Relaxed structures from a DFT study of interstitial C near the interface of Al2O3 on 4H-SiC(0001)

They can include metastable forms and reference structures, such as a clean host or a free molecule. Learned potentials proposed many of the starting structures, and made any amorphous part.

A periodic cell (Al100C151H8O162Si150, charge -2), relaxed in HSE06:
571
Lattice="10.6706 11.0892 0 -11.5242 11.0892 0 0.2194 0.2714 24.2736" pbc="T T T"
C 0.416 8.152 0.026
C 7.712 11.865 0.127
C -0.786 3.087 0.212
C -3.814 3.729 0.224
C 4.277 4.444 0.172
C -4.622 6.645 0.222
C -5.51 9.629 0.174
Si 0.685 9.988 0.185
C -3.382 11.886 0.173
C -4.215 14.827 0.238
C 3.828 15.511 0.186
C -5.059 17.751 0.198
C -0.01 19.309 0.206
C 0.036 0.082 0.293
C -7.684 7.511 0.279
C 3.448 7.544 0.301
C -2.44 8.89 0.253
C 5.529 9.613 0.266
C -8.514 10.483 0.273
C -6.362 12.609 0.323
C 4.702 12.583 0.345
C -1.2 14.176 0.252
C -2.884 20 0.273
C 2.208 2.343 0.353
C 1.282 5.256 0.364
C -1.653 5.963 0.416
C 1.769 13.39 0.378
C 0.853 16.326 0.386
C -2.072 17.073 0.441
C 2.501 10.363 0.645
Si -2.511 2.507 0.783
Si -6.375 6.178 0.764
Si 4.737 6.195 0.767
Si 1.712 7.044 0.836
Si -4.216 8.391 0.798
Si 6.861 8.403 0.815
Si 6.016 11.339 0.834
Si -5.047 11.362 0.807
Si -2.919 13.603 0.82
Si -5.921 14.359 0.847
Si 0.448 1.842 0.86
Si -3.382 5.433 0.901
Si -1.187 7.695 0.945
Si -7.176 9.207 0.891
Si -10.232 9.9 0.889
Si -2.137 10.673 0.866
Si 8.974 10.677 0.864
Si 0.031 12.863 0.877
Si 5.148 14.332 0.859
Si -3.804 16.541 0.894
Si 1.259 18.107 0.873
Si 2.63 4.062 0.988
Si -0.396 4.738 1.049
Si 3.002 12.097 1.028
Si -8.042 12.167 0.981
Si 2.184 15.116 1.012
Si -1.628 18.794 0.991
Si 3.885 9.196 1.06
Si -0.83 15.825 1.073
C 1.292 10.56 1.7
C -2.498 2.518 2.723
C -6.363 6.224 2.706
C 4.743 6.221 2.715
C -4.188 8.435 2.715
C 6.912 8.427 2.74
C -5.054 11.38 2.734
C -2.926 13.608 2.749
C 0.49 1.8 2.765
C 2.619 4.019 2.839
C -3.36 5.472 2.786
C 1.77 6.972 2.761
C -1.188 7.706 2.811
C -7.204 9.202 2.772
C -10.181 9.925 2.781
C -2.039 10.657 2.755
C 9.02 10.666 2.764
C 6.044 11.383 2.755
C -8.051 12.145 2.827
C 0.04 12.903 2.791
C -5.924 14.355 2.756
C 5.181 14.369 2.764
C -3.794 16.562 2.791
C 1.319 18.06 2.781
C -0.375 4.742 2.881
C 3.929 9.18 2.905
C 3.102 12.182 2.887
C 2.186 15.109 2.86
C -0.81 15.84 2.902
C -1.642 18.799 2.851
C 1.003 9.884 3.02
Si -1.229 1.301 3.388
Si 0.913 3.507 3.449
Si -2.098 4.232 3.423
Si -5.074 4.999 3.385
Si 3.053 5.753 3.406
Si 0.081 6.482 3.447
Si -2.918 7.205 3.387
Si -5.909 7.945 3.353
Si 5.208 7.934 3.408
Si -8.908 8.69 3.409
Si -0.748 9.434 3.43
Si -3.763 10.159 3.37
Si 7.315 10.158 3.389
Si -6.749 10.906 3.409
Si -9.768 11.647 3.412
Si 1.358 11.661 3.384
Si -1.643 12.393 3.405
Si -4.631 13.113 3.367
Si 6.463 13.116 3.371
Si -7.611 13.876 3.43
Si -2.529 15.323 3.438
Si -5.504 16.081 3.389
Si 2.615 16.844 3.412
Si -3.359 18.29 3.416
Si -1.225 20.531 3.419
Si 2.237 8.657 3.514
Si 4.349 10.921 3.464
Si 3.5 13.885 3.46
Si 0.472 14.594 3.467
Si -0.368 17.571 3.467
C -1.224 1.302 5.293
C 0.917 3.507 5.328
C -2.084 4.245 5.312
C -5.068 5.004 5.287
C 3.051 5.739 5.308
C 0.073 6.473 5.331
C -2.921 7.213 5.286
C -5.913 7.95 5.266
C 5.198 7.936 5.312
C -8.904 8.69 5.305
C -0.785 9.436 5.318
C -3.775 10.163 5.273
C 7.314 10.161 5.294
C -6.767 10.905 5.298
C 4.333 10.911 5.347
C -9.762 11.645 5.303
C 1.349 11.689 5.341
C -1.646 12.39 5.308
C -4.638 13.118 5.278
C 6.46 13.123 5.284
C -7.618 13.865 5.315
C 3.487 13.888 5.344
C 0.487 14.609 5.347
C -2.515 15.336 5.327
C -5.498 16.083 5.293
C 2.621 16.838 5.31
C -0.365 17.567 5.345
C -3.357 18.298 5.312
C -1.222 20.53 5.309
C 2.214 8.664 5.385
Si 0.483 1.783 5.93
Si 2.626 4.011 5.931
Si -0.37 4.744 5.933
Si -3.359 5.491 5.912
Si -6.341 6.233 5.918
Si 4.758 6.224 5.936
Si -1.215 7.715 5.924
Si -4.207 8.442 5.902
Si 6.891 8.44 5.936
Si -7.192 9.179 5.916
Si -10.184 9.919 5.928
Si 0.932 9.945 5.925
Si -2.071 10.664 5.917
Si 9.016 10.666 5.92
Si -5.056 11.392 5.904
Si 6.037 11.397 5.928
Si -8.05 12.136 5.917
Si 3.043 12.154 5.944
Si 0.068 12.879 5.949
Si -2.937 13.61 5.927
Si 8.157 13.613 5.923
Si -5.906 14.358 5.917
Si 5.194 14.369 5.925
Si 2.196 15.109 5.944
Si -0.801 15.835 5.949
Si -3.791 16.575 5.93
Si 1.342 18.057 5.945
Si -1.652 18.802 5.933
Si 1.776 6.955 5.97
Si 3.919 9.176 5.957
C 0.488 1.779 7.815
C 2.623 4.006 7.82
C -0.371 4.739 7.818
C -3.352 5.493 7.798
C 4.754 6.226 7.825
C 1.768 6.946 7.848
C -1.222 7.71 7.802
C -4.216 8.441 7.794
C 6.882 8.445 7.825
C -7.199 9.179 7.812
C 3.906 9.182 7.848
C 0.92 9.916 7.821
C -2.081 10.665 7.804
C 9.016 10.666 7.809
C -5.069 11.389 7.791
C 6.032 11.395 7.814
C -8.052 12.137 7.801
C 3.051 12.147 7.831
C 0.055 12.88 7.837
C -2.947 13.615 7.819
C 8.154 13.614 7.814
C -5.906 14.363 7.806
C 5.196 14.369 7.814
C 2.194 15.104 7.832
C -0.804 15.835 7.835
C -3.784 16.583 7.814
C 4.329 17.32 7.81
C 1.338 18.047 7.833
C -1.653 18.804 7.813
C 0.489 20.999 7.815
Si -0.806 3.007 8.427
Si -1.648 5.992 8.434
Si -4.63 6.716 8.441
Si 0.484 8.189 8.447
Si -2.511 8.938 8.427
Si 8.586 8.939 8.447
Si -5.491 9.667 8.446
Si -8.479 10.417 8.443
Si -0.364 11.142 8.434
Si -3.375 11.883 8.432
Si 7.723 11.886 8.441
Si -6.339 12.633 8.414
Si 4.759 12.639 8.432
Si -9.324 13.368 8.437
Si -1.237 14.1 8.443
Si -7.191 15.588 8.439
Si 3.907 15.594 8.439
Si -0.793 22.227 8.435
Si 1.335 5.224 8.462
Si 3.474 7.456 8.467
Si 5.609 9.675 8.477
Si 2.619 10.425 8.459
Si 1.771 13.375 8.453
Si -4.206 14.873 8.457
Si 6.895 14.875 8.453
Si 0.905 16.321 8.466
Si -2.081 17.085 8.452
Si -5.06 17.806 8.462
Si 3.045 18.545 8.45
Si 0.052 19.274 8.455
C -0.821 2.99 10.305
C -1.636 6.004 10.305
C -4.627 6.709 10.324
C 0.487 8.172 10.34
C -2.521 8.942 10.303
C 8.576 8.945 10.325
C -8.483 10.429 10.345
C -0.367 11.125 10.317
C -3.402 11.876 10.328
C 7.699 11.878 10.335
C -6.343 12.646 10.284
C 4.755 12.652 10.303
C -9.322 13.373 10.345
C -1.254 14.085 10.324
C -7.193 15.582 10.333
C 3.906 15.587 10.334
C -2.069 17.102 10.325
C -5.059 17.803 10.346
C 3.032 18.54 10.348
C -0.792 22.211 10.321
C 1.328 5.206 10.366
C 3.461 7.452 10.363
C -5.505 9.661 10.351
C 5.593 9.672 10.384
C 2.614 10.434 10.363
C 1.774 13.381 10.363
C -4.199 14.896 10.374
C 6.902 14.893 10.371
C 0.899 16.303 10.374
C 0.056 19.26 10.351
Si 0.48 1.768 10.893
Si 2.628 4.005 10.936
Si -0.41 4.726 10.934
Si 4.765 6.224 10.947
Si -1.236 7.727 10.941
Si -7.213 9.175 10.945
Si 0.91 9.891 10.948
Si -2.095 10.659 10.896
Si 9.002 10.661 10.909
Si -8.031 12.158 10.941
Si 0.049 12.859 10.9
Si -2.97 13.596 10.896
Si 8.137 13.596 10.889
Si -5.899 14.359 10.914
Si 5.197 14.365 10.921
Si 2.202 15.103 10.945
Si 4.343 17.319 10.935
Si -3.308 5.549 11.018
Si 1.753 6.926 10.959
Si -4.218 8.426 10.98
Si 6.876 8.431 11.005
Si 3.882 9.179 10.964
Si -5.116 11.39 10.965
Si 5.984 11.404 10.986
Si 3.064 12.164 10.957
Si -0.843 15.822 10.951
Si -3.74 16.643 11.041
Si 1.329 18.019 10.966
Si -1.668 18.822 10.975
Si 0.488 20.977 10.953
H 0.504 1.733 12.369
H 4.736 6.187 12.437
H 0.076 12.806 12.374
H 4.318 17.295 12.426
O -0.542 4.641 12.514
O -2.022 10.726 12.531
O 9.06 10.731 12.544
O -0.976 15.754 12.531
O 2.779 4.012 12.614
O -3.11 5.715 12.646
O 1.825 6.875 12.618
O -1.35 7.891 12.591
O -4.187 8.285 12.576
O 6.903 8.3 12.602
O -7.328 9.27 12.592
O 3.767 9.279 12.615
O 0.891 9.697 12.592
O -5.343 11.451 12.595
O 5.763 11.497 12.625
O -7.893 12.249 12.615
O 3.202 12.254 12.633
O -3.098 13.516 12.555
O 8.018 13.516 12.551
O -5.915 14.277 12.585
O 5.178 14.283 12.594
O 2.36 15.12 12.626
O 1.411 17.974 12.629
O -1.791 18.999 12.629
O 0.48 20.783 12.595
O -3.544 16.816 12.669
Al -2.992 7.409 13.527
Al -6.847 10.836 13.465
Al 4.243 10.858 13.493
Al -7.504 13.983 13.531
Al -1.749 4.062 13.648
Al 3.592 14.003 13.553
Al -3.445 18.52 13.582
Al 2.017 8.475 13.659
Al -0.943 9.415 13.67
Al -1.97 12.119 13.745
Al -4.624 13.424 13.737
Al 6.457 13.393 13.713
Al -2.184 15.175 13.672
Al 1.58 19.592 13.668
Al -1.406 20.517 13.715
Al 9.118 12.119 13.758
Al 2.544 5.393 13.927
Al 2.129 16.523 13.926
O -0.784 2.596 14.149
O -1.204 13.69 14.118
O -0.643 11.093 14.416
O 10.45 11.105 14.418
O -3.386 3.737 14.542
O -2.404 8.861 14.587
O -8.383 10.128 14.579
O 2.708 10.127 14.597
O -3.575 12.09 14.592
O 7.514 12.107 14.61
O -6.408 13.005 14.605
O 4.664 13.013 14.64
O -3.805 14.85 14.57
O -2.863 19.985 14.649
O 3.914 4.357 14.717
O 2.876 7.053 14.703
O 0.477 8.738 14.733
O 3.49 15.476 14.734
O 2.46 18.187 14.716
Al 1.08 11.021 14.843
O 0.034 19.884 14.774
O 1.248 4.503 14.932
Al -10.03 11.002 14.868
O -9.514 12.717 14.876
O 1.559 12.742 14.875
O 0.826 15.664 14.929
O -1.358 5.205 15.031
Al 0.27 13.91 15.04
Al 0.697 2.75 15.063
O -5.947 10.429 15.103
O 5.135 10.473 15.139
O -1.785 16.284 15.065
O -3.502 6.785 15.214
O -3.943 17.91 15.252
Al -3.185 5.09 15.666
Al -3.639 16.225 15.729
Al -4.419 11.141 15.769
Al 6.654 11.201 15.802
Al 0.127 5.453 15.94
Al -0.305 16.607 15.946
Al -7.279 9.61 16.045
Al 3.819 9.598 16.067
Al -2.965 8.325 16.181
Al -6.81 12.45 16.217
Al 4.262 12.463 16.268
Al -3.447 19.483 16.276
Al -7.104 15.455 16.404
Al 3.969 15.463 16.43
Al 2.861 7.138 16.465
Al 0.403 8.57 16.544
Al 2.412 18.273 16.472
O -0.143 2.323 16.645
O 0.987 6.842 16.567
O 0.564 10.605 16.59
O -10.521 10.659 16.624
O -0.548 13.558 16.618
O 0.54 18.002 16.602
Al -0.085 19.728 16.616
O -5.33 15.431 16.7
O 5.755 15.438 16.748
O 4.524 8.001 16.759
O -8.8 8.884 16.819
O -5.158 12.423 16.848
O -6.57 8.031 16.856
O 2.3 8.855 16.851
O -3.731 9.937 16.854
O 7.341 10.06 16.925
O 5.925 12.486 16.898
O -7.635 11.11 16.99
O 3.437 11.094 17.031
O -1.379 8.348 17.052
O -7.475 13.836 17.141
O 3.231 5.492 17.234
O 3.548 13.849 17.152
O 2.802 16.648 17.242
O -1.852 19.584 17.167
O -2.299 4.916 17.265
O -2.727 16.25 17.313
Al -0.261 12.014 17.408
Al 0.252 0.905 17.605
O 0.3 4.656 17.584
Al -4.734 13.997 17.628
O -0.149 15.871 17.601
Al -1.077 3.486 17.736
O -3.814 7.388 17.717
Al 6.407 14.031 17.705
Al -1.584 14.755 17.68
O 7.177 7.53 17.776
Al -9.159 10.417 17.847
Al 1.889 10.436 17.85
O -3.053 13.743 17.893
O 8.083 13.645 18.101
Al -5.461 7.797 18.232
O -1.645 11.381 18.24
Al -2.601 6.26 18.326
Al 5.392 7.778 18.33
O 1.328 12.161 18.306
Al 1.85 5.088 18.363
O -9.653 12.137 18.399
Al 1.387 16.355 18.361
Al -2.985 17.63 18.403
O 0.565 8.87 18.578
O 9.688 11.202 18.602
Al -8.221 13.159 18.603
Al 2.711 13.221 18.589
O 0.15 20.194 18.643
Al -3.772 10.315 18.656
Al 7.027 10.314 18.708
Al -1.163 8.655 18.828
O -5.396 9.47 18.939
O 5.452 9.569 18.915
Al -1.66 20.213 19.007
O 1.829 14.722 19.114
O 2.352 3.503 19.182
O -1.107 13.952 19.226
O -0.482 2.59 19.258
O -1.328 6.953 19.31
O -8.293 9.927 19.275
Al -2.408 12.627 19.261
O -5.297 14.456 19.335
O 5.644 14.518 19.342
O 5.521 6.223 19.448
O 2.526 9.98 19.426
Al 8.688 12.506 19.433
O -1.776 18.397 19.442
O -5.779 6.474 19.548
O 3.714 7.807 19.528
O -4.159 11.898 19.474
O -6.891 12.245 19.492
O 4.028 12.236 19.537
O 1.629 6.309 19.629
Al 1.95 8.212 19.63
O -2.648 9.304 19.593
O 8.146 9.378 19.647
O 6.876 11.918 19.571
Al -6.699 10.443 19.662
O 1.25 17.595 19.662
O -3.093 5.367 19.751
Al 4.151 10.41 19.766
O -3.294 16.544 19.795
Al 1.363 19.549 19.846
Al -4.761 5.07 19.985
Al 0.381 14.191 20.021
Al -4.924 16.06 19.974
Al 0.997 2.829 20.144
Al -5.461 13.045 20.437
Al 5.413 13.11 20.436
Al 4.414 6.788 20.749
O -7.744 8.13 20.67
Al -1.786 6.133 20.88
O -1.844 12.043 20.872
O 0.903 12.797 20.894
Al -2.095 17.412 20.949
O -1.366 20.772 21.009
Al -6.685 6.915 21.132
O -10.026 12.454 21.075
O 0.682 4.161 21.219
O -0.601 9.569 21.159
O 9.098 12.181 21.235
O 0.174 15.455 21.177
Al 1.477 5.855 21.403
Al -2.436 9.195 21.424
Al 8.408 9.19 21.446
O -6.538 10.325 21.437
Al -0.184 11.372 21.409
Al 1.062 17.003 21.444
O 1.728 8.254 21.463
Al 10.683 11.348 21.512
O 3.902 13.69 21.549
O 0.948 20.288 21.509
O 3.408 5.516 21.56
O -2.835 7.374 21.609
O 4.225 10.202 21.554
O -7.064 13.648 21.607
O 2.969 16.577 21.62
O -0.234 6.64 21.677
O 5.58 7.742 21.747
O -0.506 18.029 21.743
O -3.323 18.483 21.705
O -4.707 5.142 21.809
O -4.137 13.382 21.763
O 6.668 13.385 21.807
O -5.049 16.13 21.797
O -5.368 7.905 21.887
Al 2.367 12.641 21.895
O -1.929 4.602 21.994
O 7.052 10.267 22.011
O -3.702 10.358 21.951
Al -8.05 9.351 22.062
O 1.699 10.976 22.133
Al -8.509 12.552 22.124
O -2.271 15.829 22.082
Al 2.698 9.516 22.329
Al 0.017 8.285 22.373
Al 7.69 11.943 22.39
Al -2.886 11.995 22.391
Al -3.517 3.905 22.536
Al -5.247 9.652 22.469
Al -4.728 17.818 22.52
Al -0.464 19.718 22.508
Al -4.201 6.802 22.561
Al 5.476 9.406 22.6
Al -3.815 14.991 22.552
Al -7.55 15.184 22.586
Al 3.46 15.15 22.636
Al -0.287 4.269 22.728
Al -0.683 15.346 22.774
O -0.92 11.871 22.946
O -8.307 10.983 23.047
O -7.614 8.025 23.139
O -1.769 9.034 23.149
O -2.237 20.248 23.143
O 2.629 2.837 23.175
O 1.219 5.317 23.224
O 3.717 8.364 23.225
O -11.144 11.349 23.156
O 2.165 13.854 23.192
O 0.803 16.38 23.241
H 4.884 12.839 23.524
H -6.15 12.872 23.502
H -1.395 6.271 23.6
H -1.795 17.399 23.628
C -0.376 11.565 24.218
